Simulation summary

Q: What does r²SCAN+rVV10 give for a Cl atom (in Cl5Si2; bonded to Si; accepting an H bond from O) of the adsorbed product of the step O-H* + Si2Cl6 → O-Si(SiCl3)Cl2* + HCl (SiCl3 = trichlorosilyl) on hydroxylated (111)-oriented slab of bixbyite In$_{2}$O$_{3}$ with 3.4 bridged OH groups per nm² (0.56 nm⁻² coverage) (remark: the product may have lower forms)?
A: The bond length d(Cl-Si) is 2.23 Å, the H···acceptor distance of the hydrogen bond accepted from O is 2.57 Å and the perpendicular height above the outermost heavy atom of the adsorbate-free substrate is 2.0 Å.

Task: estimate the r²SCAN+rVV10 result for a Cl atom (in ClH2Si; bonded to Si, and to Si of the surface) of reacted SiH2Cl2 (split into ClH2Si (on C and Si) and Cl (on Si)) on clean (11$\bar{2}$0) surface of the 4H polytype of SiC (0.93 nm⁻² coverage) (remark: other products may be lower).
Answer: bond length d(Cl-Si) 2.15 Å, adsorbate–substrate bond distance d(Cl–Si) 2.36 Å and perpendicular height above the outermost heavy atom of the adsorbate-free substrate 1.9 Å

Q: What does r²SCAN+rVV10 give for a Cl atom (in Cl5Si2; bonded to Si; one of 5 alike) of the adsorbed product of the step O-H* + Si2Cl6 → O-Si(SiCl3)Cl2* + HCl (SiCl3 = trichlorosilyl) on hydroxylated rutile SnO$_{2}$(110) with 4.7 terminal and 4.7 bridging OH per nm² (0.78 nm⁻² coverage) (remark: the product may have lower forms)?
A: The bond length d(Cl-Si) is 2.04 Å and the perpendicular height above the outermost heavy atom of the adsorbate-free substrate is 2.5 Å.

Task: estimate the r²SCAN+rVV10 result for a Cl atom (in Cl2Si; bonded to Si) of the adsorbed product of the step SiCl3* → SiCl2* + Cl* (earlier: Si2Cl6 dissociates at its bond to SiCl3; SiCl3 = trichlorosilyl) on clean β-Si$_{3}$N$_{4}$(0001) surface (0.67 nm⁻² coverage) (remark: the surface is metastable, as it has a lower form; the product may have lower forms).
Answer: bond length d(Cl-Si) 2.00 Å and perpendicular height above the outermost heavy atom of the adsorbate-free substrate 1.9 Å

Task: estimate the r²SCAN+rVV10 result for a Cl atom (bonded to Si of the surface) of reacted WOCl4 (split into Cl2OW (on Co and Si), Cl (on Si) and Cl (on Co and Si)) on CoSi$_{2}$(111) without adsorbates, its outer trilayer consisting of one Co plane between two Si planes (0.91 nm⁻² coverage) (remark: other products may be lower).
Answer: adsorbate–substrate bond distance d(Cl–Si) 2.05 Å and perpendicular height above the outermost heavy atom of the adsorbate-free substrate 3.1 Å

Q: What does r²SCAN+rVV10 give for a Cl atom (in ClH2Si; bonded to Si) of reacted SiH2Cl2 (split into ClH2Si (on Si) and Cl (on Si)) on bare Si(111), with adatoms and rest atoms (2×2) (coverage 0.65 per nm²) (remark: the real surface's full reconstruction is left out; other products may be lower)?
A: The bond length d(Cl-Si) is 2.07 Å and the perpendicular height above the outermost heavy atom of the adsorbate-free substrate is 2.0 Å.